Formula; Symmetry; System; Functional; Formation energy [eV]
Zr4C2NO; R-3m; neutral H in an interstitial position (H_{i}), 32-atom cell, from the pure elements; MACE-MPA-0 (machine-learned potential); 0.64